Computed values

At the r²SCAN level, diffusion of interstitial Li in Hf (hafnium) [#194] (remark: not checked against measurements) shows a dissolution energy of Li at the rate-limiting saddle point (reference: bulk lithium) of 3.14 eV.